First-principles data

## CH3CHCH2 adsorbed on Sc/Si-terminated ScSi(010) (axes c < a < b)
RPBE//rev-vdW-DF2 results
remark: the same calculation in rev-vdW-DF2 missed its lab check
adsorption energy E_ads (negative = bound): -0.03 eV
formation energy ΔEf with respect to gaseous CH4 and H2: 3.01 eV

## amorphous organosilicate dielectric (SiCOH) containing one -CH3 group per silicon atom (simulated as Si22C22O33H66), one Cl2 molecule, lowest-energy site in one cell, centered 1.9 Å from the nearest atom of the pristine glass, shortest contact Cl–H 2.66 Å
r2SCAN on r2SCAN+rVV10 geometries results
remark: not checked against measurements; the glass is a bond-switching model; for the intact gas, which may also react with the glass
incorporation energy relative to the isolated gas species (negative if bound): 0.02 eV

## alpha-quartz silicon dioxide (P3_221), Sn_Si–Al_Si pair, charge 0, spin 1/2, about C1 symmetry, nucleus: Si with 4 O at 1.60 to 1.62 Å, 4.62 Å from the atom with the most spin
DD-PBE0 on HSE06 geometries results
remark: HSE06, which gave the structure, may spread the hole too far; the isotropic part lacks core polarization
²⁹Si isotropic hyperfine coupling constant: 0.65 MHz
silicon-29 dipolar hyperfine coupling constant (A∥ − A_iso)/2: -0.12 MHz

## AlN(0001) with 3/4 ML F, relative to top-layer Al, etch step *AlF2 + *N + HF(g) + H2O(g) → *AlF2-F + *N-H + H2O(g) (HF splitting its H-F bond over AlF2 and N, with H2O as the proton's relay), 1.00 nm² slab model
HSE06-D3(BJ)//r2SCAN+rVV10 results
remark: not checked against measurements; other bonds change too; the polar slab has an unscreened field; the product isn't quite the equation's
reaction energy ΔEr (free reactants → free products): -0.23 eV
reaction energy before product desorption (relative to isolated reactants): -2.58 eV
energy required to desorb the volatile reaction product: 2.35 eV

## hydroxylated (111) surface of bixbyite-type In2O3, bearing 3.4 bridging OH groups per square nanometre, reaction O-InMe2* + OH → O-InMe(OH)* + Me (ligand's substitution by a radical; following O-H* + InMe3 → O-InMe2* + CH4; the grafted In is bonded to one O and one OH of the surface), lateral cell area of 1.78 nm²
rev-vdW-DF2//r2SCAN+rVV10 results
remark: not checked against measurements; other bonds change too
net reaction energy including product desorption, from separated reactants to separated products: -1.36 eV
energy needed to release the adsorbed product into the gas phase: 0.19 eV

## (2×1)-reconstructed Ge(100) surface with one Ge–OH and one Ge–H per dimer, all Ge–OH on the same side of the row, surface Ge atom (bonded to 3 Ge, and to Cl of the adsorbate; 1.7 Å below the adsorbate-free surface's top heavy atom) beside reacted ZrCl4 (split into Cl3HOZr (with OH from the slab, on O) and Cl (on Ge)), adsorbed at an areal density of 0.78/nm²
PBEsol ΔSCF on r2SCAN+rVV10 geometries results
remark: its lab check passed, but had no case like this; a 3p hole stands in for the 3d one; other products may be lower
Ge 3d5/2 binding energy (referenced to the vacuum level of the adsorbate-free surface, calibrated to one measured line): 34.44 eV
Ge 3d5/2 binding energy shift relative to the substrate peak: 0.57 eV

## the second transition state in the aqueous cleavage of the Sn-O bond of Sn(CH3)(OH)2-OSn(OH)2CH3 (a cluster model of a tin-oxo resist) by HBr, 3 further explicit waters, etchant at 1 mol/L, its parts already together, a path on which the metal first binds the new group; at this point: Sn-O breaks
B3LYP-D4/C-PCM results
internuclear distance of the scissile Sn–O bond to the leaving group: 3.077 Å
abs(ν_imag): 50 cm^-1

## amorphous Ga-Zn oxide (Ga:Zn = 5:1), O vacancy with two H 2.3 and 2.4 Å away (charge +1; as H2; the missing O was bonded to 3 Ga; the metals nearest to the vacant site are Ga at 1.7 Å, Ga at 2.6 Å, Ga at 2.8 Å, Ga at 2.9 Å and Ga at 3.4 Å)
HSE06 on r2SCAN geometries results
remark: not checked against measurements; a learned potential made the glass; this form is never the stable one in HSE06
rms width of the whole ESR spectrum from In, Ga and H hyperfine coupling: 165.1 mT
overall ESR hyperfine broadening from In, Ga and H nuclei (standard deviation σ, single dominant nucleus excluded): 3.9 mT
spin participation ratio (as a fraction of a cell of about 170 atoms): 0.017

## monoclinic ZrO2 (P21/c), Sc on Zr's site next to Sc on Zr's site, charge -1, spin 1/2, about C1 symmetry, nucleus: Zr with 7 O at 2.05 to 2.24 Å, 2.24 Å from the atom with the most spin
DD-PBE0 on HSE06 geometries results
remark: this charge is never the stable one; the isotropic part lacks core polarization
Zr-91 spin-dipolar hyperfine constant A_dip (A∥ = A_iso + 2A_dip): 0.50 MHz

## a 6-atom Sb cluster on hydroxylated α-Al2O3(0001), with 15.3 bridging OH per nm², unreacted with the surface
r2SCAN+rVV10 results
remark: this method missed its lab check; the flat form isn't level
heaped or upright form energy, taken relative to the flat-lying form: -1.76 eV

## α-gallium(III) nitride, S_N–F_N pair, energetically preferred configuration in each charge state
DD-r2SCAN results
remark: not checked against measurements
relaxation volume of the defect with charge +1, electron chemical potential at the VBM: 18.1 Å³
relaxation volume at charge +1, Fermi level at the bottom of the conduction band: 24.1 Å³
dΔE_f/dε for (001) in-plane biaxial strain (positive in tension), q = +1, εF = 0 at the VBM: -329 meV/%
strain sensitivity of the defect formation energy under [100] uniaxial tensile stress, signed minimum over orientations (q = +1, Fermi level at VBM): -182 meV/%
max. dE_f/dε over orientations (uniaxial stress ∥ [100], tensile ε > 0, q = +1, EF = E_VBM): -15 meV/%

## gas-phase reaction RuOF4 + H2O2 → RuO(OOH)F3 + HF
CCSD(T)//ωB97X-D3(BJ) results
remark: the same calculation in ωB97M-V missed its lab check on activation energies; its basis overbinds saddles with such heavy atoms, so the barrier is probably too low
298 K activation enthalpy for the singlet channel measured from the separated-reactant asymptote: -8.9 kJ/mol

## nickel disilicide (Fm-3m), H_i diffusion, without tunneling correction, p(H2) = 1 bar, dilute limit assumed, compound formation ignored
RPBE + harmonic transition-state theory on rescaled r2SCAN geometries and vibrations results
remark: not checked against measurements; reaching this path from the most stable site may cost more
log₁₀ of the permeability Φ (atoms m⁻¹ s⁻¹) at 100 °C: -4.2
log₁₀ of the permeability Φ (atoms m⁻¹ s⁻¹) at 400 °C: 6.2
log₁₀ of the permeability Φ (atoms m⁻¹ s⁻¹) at 800 °C: 11.1

## the reaction 1/2 [Cu(Me-amd)]2(g) + 7/6 [AlCl3]2(g) + 7/2 H2(g) → CuAl2(s) + 1/3 AlH2(Me-amd)(g) + 2/3 CH3CHNCH3(g) + 2/3 HCN(g) + 7 HCl(g), Me-amd: N,N'-dimethylacetamidinate
ωB97M-V with measured sublimation enthalpies and rev-vdW-DF2's formation energy of the solid results
remark: this method missed its lab check
ΔrH(298 K): 8.74 eV

## an extra La atom in hydrogenated amorphous silicon carbonitride (SiCN:H) with 21% H, charge +1, Fermi level at mid-gap, mean over cells' lowest sites
DD-PBE0 on r2SCAN geometries results
remark: not checked against measurements; the glass is a bond-switching model; the guest binds to a flaw of the glass in some cells; the glass settled further in some cells
insertion energy relative to an isolated La atom: -7.73 eV

## 4H-silicon carbide, Pt_i center, 4H polytype, neutral charge state, directionally averaged
HSE06 (partly with r2SCAN force constants) + T-matrix and Boltzmann transport results
remark: the same calculation in r2SCAN missed its lab check; from a small supercell, whose images affect the defect strongly
n_defect for a 10% reduction in κL at 300 K: 8.1e+17 cm⁻³
n_defect for a 50% reduction in κL at 300 K: 1.5e+19 cm⁻³